DFT results

1. pre-reaction complex of the gas-phase ligand exchange TaHF4 + BH3 → TaH2F3 + BH2F, multiplicity: singlet: ωB97X-D3(BJ) Ta-F distance (bond that the reaction breaks) 1.86 Å, Ta-F Mayer bond order (bond that the reaction breaks) 1.08, B-H distance (bond that the reaction breaks) 1.25 Å, B-H Mayer bond order (bond that the reaction breaks) 0.65, Ta-H distance (bond that the reaction forms) 2.08 Å, Ta-H Mayer bond order (bond that the reaction forms) 0.30
2. transition state for the gas-phase protolysis reaction TaClF4 + HCl → TaCl2F3 + HF, on the S = 0 spin surface: ωB97X-D3(BJ) Ta-F distance (breaking bond) 2.08 Å, Ta-F Mayer bond order (breaking bond) 0.55, H-Cl distance (breaking bond) 1.53 Å, H-Cl Mayer bond order (breaking bond) 0.53, Ta-Cl distance (forming bond) 2.57 Å, Ta-Cl Mayer bond order (forming bond) 0.55